Calculations on the (101) surface of C6O3N6 in P21 with r2SCAN+rVV10 yield a specific surface energy of 0.20 J/m².